Computed values

Task: estimate the PET-OMat-S (machine-learned potential) result for Pb replacing Li (PbLi) in orthorhombic LiNb3O8 in Cmcm, no. 63 (1 in 4).
Answer: ΔE_sub 1.73 eV